With r2SCAN+rVV10, we obtain for V2O5 in C2/m, monoclinic a shear modulus G of 40 GPa and a Young's modulus (Y) of 102 GPa. Calculations on TiMoGa2Ge2 in P1, triclinic with r2SCAN meta-GGA yield a ρ of 7.69 g/cc, a cohesive energy of the solid of 4.24 eV/atom and a total DOS at the Fermi energy of 0.358 per eV per atom. Calculations on Cd2RuCl6 in R-3, rhombohedral with r2SCAN+rVV10 yield a volume of 22.9 A^3/atom. Calculations on the (110) facet of Li8Ca in I4/mmm, tetragonal with RPBE yield an energy of nitrogen adsorption with the revised Perdew–Burke–Ernzerhof (RPBE) functional of -1.66 eV. With r2SCAN meta-GGA, we obtain for the (110) facet of K3Au2In5 in Ibam, orthorhombic a work function φ of 1.93 eV. Measurements on AlSb (phase not stated) find an ionisation energy of 5.22 eV (photothreshold). With r2SCAN meta-GGA, we obtain for the (11-20) facet of AlSb in P6_3mc, hexagonal an E_vac − E_VBM of 5.20 eV. With DD-r2SCANH, we obtain for Ca3BN3 in P4/mmm, tetragonal a calculated E_gap of 1.93 eV. With r2SCAN meta-GGA, we obtain for ZrIrSi in Pnma, orthorhombic a volume of 16.0 A^3/atom. With r2SCAN+U+rVV10, we obtain for Ni2(Se2O7)(SeO4) in Amm2, orthorhombic a largest atomic magnetic moment of 1.71 Bohr magnetons, a spontaneous magnetization of 0.00 T and an energy of the lowest non-ferromagnetic order relative to the ferromagnetic state of -9 meV per magnetic atom. Calculations on Rb3ScBr6 in P2_1/c, monoclinic with r2SCAN+rVV10 yield a shear modulus G of 8 GPa and a Young's modulus (Y) of 22 GPa. With r2SCAN meta-GGA, we obtain for K4Ga2O3(O2)2 in C2, monoclinic a heat of formation of -1.54 eV/atom. With r2SCAN meta-GGA, we obtain for the (001) facet of Zr5Ge3Te in Cmcm, orthorhombic a surface energy σ of 1.40 J m-2. With r2SCAN meta-GGA, we obtain for the (112) facet of Ag6GeO4(SO4) in I4_1/amd, tetragonal a surface energy σ of 0.54 J m-2. With an optimally tuned hybrid (PBE-based), we obtain for hexagonal ZnS an optimally tuned short-range exact-exchange fraction of 32.0 % and a mean-square spread of the Wannier orbital chosen for optimal tuning of 1.99 Å². With r2SCAN+U, we obtain for Bi3Fe5O12 in Ia-3d, cubic a ρ of 7.23 g/cc and an energy above the lowest-energy combination of other phases of 13 meV atom⁻¹. When TlS (I4/mcm) is measured, the density is 7.62 g/cm³ (tetragonal). Calculations on TlSe-type TlS with r2SCAN+rVV10 yield a ρ of 7.61 g/cc, an energy above the lowest-energy combination of other phases of -1 meV atom⁻¹ and a cohesive energy of the solid of 3.04 eV/atom. With HSE06 hybrid DFT, we obtain for La5Sc3O12 in P-1 a volume of 14.3 A^3/atom. With HSE06 hybrid DFT, we obtain for WMoO6 in P-1, triclinic a calculated minimum direct band gap of 3.19 eV and a calculated Eg^SOC of 3.13 eV. Calculations on LiNi3Sn2 in Pnnm, orthorhombic with r2SCAN meta-GGA yield a heat of formation of -0.21 eV/atom. Calculations on W7Tc5Zn2Si22 in Cmmm, orthorhombic with r2SCAN meta-GGA yield a net spin moment of 0.00 μB/atom. With a search for surface states (r2SCAN), we obtain for CaC2-II a surface band gap (semilocal DFT) of 2.02 eV. With r2SCAN+rVV10, we obtain for YSiTe3 in R-3, rhombohedral a heat of formation of -0.90 eV/atom. Calculations on GaGeH3CO3 in R-3, rhombohedral with r2SCAN+D4 yield a heat of formation of -1.13 eV/atom. Calculations on Ni2AlSi2 in P-3m1, trigonal with r2SCAN meta-GGA yield a bulk modulus K of 170 GPa.